Calculated properties

Calculations on LaNi2Sn2 in #129 (r²SCAN geometry) with HSE06 + Boltzmann transport with a constant relaxation time (remark: the same calculation in r2SCAN missed its lab check on Hall coefficients for a constant mean free path) yield an ordinary Hall coefficient R0 at 295 K in a weak field parallel to a (negative for electron-like carriers) of 2.80 ×10⁻¹⁰ m³/C, a low-field ordinary RH (295 K, H ∥ c) of -1.41 ×10⁻¹⁰ m³/C and an orientationally averaged weak-field ordinary Hall coefficient at 295 K of 1.39 ×10⁻¹⁰ m³/C.

With r2SCAN+rVV10, we obtain for w-ZnO(10-10) (wurtzite) following HBr adsorption on the clean surface to θ = 4.5 nm⁻² (1.34 nm² surface cell) (remark: from a provisional projection) a mean Br-Zn ICOHP for added bromine bonded to 2 Zn of -1.56 eV and a mean ICOBI per Br–Zn bond, added Br with 2 Zn neighbors of 0.27.

Calculations on the reaction Ru(CH2CHCHCH2)(PhEt)(g) + 2 (CH3)3CNH2(g) → Ru(s) + 9 C2H4(g) + 2 HCN(g) (PhEt: ethylbenzene) with CCSD(T) with measured sublimation enthalpies yield a reaction enthalpy at 298 K of 8.04 eV.

With r2SCAN+rVV10, we obtain for an unsupported 3-cation-layer (111) slab cleaved from ferroelectric o-HfO2 (Pca21) (bulk P along [001], H2O surface density of 4 per 45 Å² on each of the two faces) (remark: not checked against measurements) a mean distance from OH to its 2 neighboring cations at the surface with positive polarization charge of 2.18 Å, an average QTAIM charge of OH with 2 cation neighbors at the surface with positive polarization charge of -0.71 e, a mean distance from OH to its 3 neighboring cations at the surface with positive polarization charge of 2.28 Å, an average QTAIM charge of OH with 3 cation neighbors at the surface with positive polarization charge of -0.69 e, an average length of the bond from H2O to its 1 coordinating metal ion at the positive polar termination of 2.41 Å and a mean Bader charge on H2O bonded to 1 cation at the positive polar face of -0.01 e.

Calculations on ScOsB2 in Pnma (r2SCAN structure, axes b < a < c) with r2SCAN meta-GGA yield a G/A (ballistic) across (111) of 0.248 ×10¹⁵ S/m².

With scalar-relativistic Hartree-Fock, we obtain for a two-atom system of uncharged Cu and In in free space (state: lowest found, energy reference: free atoms) (remark: not checked against measurements) a V(r = 1.3 Å) of 41.90 eV, a V(r = 1.4 Å) of 26.97 eV, a V(r = 1.5 Å) of 17.48 eV, a V(r = 1.6 Å) of 11.38 eV, a V(r = 1.8 Å) of 4.824 eV and a V(r = 2 Å) of 1.976 eV.

Calculations on gaseous As(OMe)3 with PBE0-D3(BJ) yield a permanent dipole moment of 1.46 D, an energy of the highest-lying occupied molecular orbital of -7.52 eV, a computed E_LUMO − E_HOMO of 7.32 eV, a ZPVE of 331.8 kJ/mol, a standard-state entropy at 298 K of 431 J/(mol K) and a harmonic wavenumber of the most intense infrared absorption of 1089 cm-1.

Calculations on the reaction TiI2* + H* → TiI* + HI* on Al-terminated γ-TiAl(110) with r2SCAN+rVV10//rev-vdW-DF2 (remark: the same calculation in rev-vdW-DF2 missed its lab check; the energy of spin polarization is rev-vdW-DF2's; only an estimate, as no saddle converged; the slab's lower magnetic state isn't used; the top lies below the separated reactants or products) yield a barrier height from the separately adsorbed reactants of 2.59 eV.